{"compound": "CaAcAl3O7", "space_group": "P21", "method": "r2SCAN meta-GGA", "E_f [eV per atom]": -3.4}
{"compound": "CaCrPa2O8", "space_group": "Cmmm", "method": "r2SCAN meta-GGA", "E_f [eV per atom]": -3.2}
{"compound": "MnNi7As2Te2", "space_group": "I4/mmm, tetragonal", "method": "r2SCAN meta-GGA", "E_f [eV per atom]": -0.2}
{"compound": "PdIrBr6", "space_group": "C2/m, monoclinic", "method": "r2SCAN+rVV10", "E_f [eV per atom]": -0.3}